ilmenite LiNbO3(0001) slab, outermost layer Li, subsurface 3 O; DFT-r2SCAN; Li surface-atom displacement along the outward normal, referenced to the slab center: -0.54 Å
K3NdV2O8(10-1) slab [P21/m, No. 11], outermost layer KO3, subsurface KV, from the bulk band edges; DFT-r2SCAN (remark: 4f levels left out); CBM depth below vacuum: 1.84 eV
Ba2Hf3O8 [C2/m, No. 12], point defect v_O, 8j, frac. coords. 0.09 0.22 0.89; DD-RSH-CAM; (2+/+) level relative to the valence band maximum: 4.47 eV; (2+/+) level's depth below the conduction band minimum: 2.80 eV; (+/0) level relative to the valence band maximum: 5.55 eV; (+/0) level's depth below the conduction band minimum: 1.72 eV; (0/-) level relative to the valence band maximum: 6.71 eV; (0/-) level's depth below the conduction band minimum: 0.56 eV
VAuGa [P4/nmm], (100) surface, ending in VAuGa over VAuGa; DFT-r2SCAN; surface energy per unit area: 1.58 J/m²
CaYPt4Si4(101) slab [P4mm, No. 99], outermost layer Ca (out of CaY), subsurface PtSi; DFT-r2SCAN; work function φ: 3.29 eV
zincblende SiGe [F-43m, No. 216], H_i–O_i center, long-range-ordered alloy; DFT-HSE06; pairing energy (EF at the VBM, > 0 is attractive): 0.59 eV; pairing energy (EF at midgap, > 0 is attractive): 0.48 eV; pairing energy (EF at the CBM, > 0 is attractive): 0.23 eV; pairing energy (neutral pair from neutral constituents, > 0 is attractive): 0.51 eV
anti-CdI2-type Ti2O, dilute Co impurity; DFT-r2SCAN (remark: it replaces Ti); solution energy at the solubility limit: 2.44 eV; relaxation volume ΔV_rel: -2.0 Å³ per solute atom; impurity magnetic moment: 2.0 μB
C49 TiSi2, dilute Au impurity; DFT-r2SCAN (remark: it replaces Si); solution energy at the solubility limit: 0.20 eV; relaxation volume ΔV_rel: 5.3 Å³ per solute atom
GaN, B_Ga–Li_i center; DFT-HSE06; total magnetic moment in charge state +1: 0 μB
inverse spinel Zn2SnO4 [P4122, No. 91], point defect Sn_i; r2SCAN with HSE06 band edges; no. of unpaired e⁻ (charge +4): 0.00; no. of unpaired e⁻ (charge +3): 1; no. of unpaired e⁻ (charge +2): 0.00
C9H7AgBF4N7 [P21/m], (100) surface, ending in 2 H over 2 H, 2 C (out of C4N2), 2 C, 2 C, 3 N, 2 H, C2N2 (out of C4N2), F and F, from the bulk band edges; DFT-HSE06; ionization potential (IP): 5.50 eV
SrCaMgSbAs [Cmc21, No. 36], point defect Li_Ca, defect formation energy minimized over growth conditions; r2SCAN+rVV10 with HSE06 band edges; formation energy with the Fermi level at midgap: 1.13 eV
ferruccite (NaBF4), (100) surface plane, outermost layer F, subsurface NaBF2; DFT-r2SCAN; occupied surface-state energy referenced to the valence band top: 0.28 eV; mean of the two principal surface stresses (tension positive): 0.2 N/m
K3SbSe3(110) slab [P213, No. 198], outermost layer K, subsurface Se and 2 Se, from the bulk band edges; DFT-HSE06; CBM depth below vacuum: 0.75 eV
Nb0.5Sb1.5O5 [C2/c], random alloy; DFT-HSE06; calculated energy gap: 2.99 eV
BN [F-43m, No. 216], O_N–S_N center; DFT-HSE06; (2+/0) level relative to the valence band maximum: 4.33 eV; (2+/0) level's depth below the conduction band minimum: 1.47 eV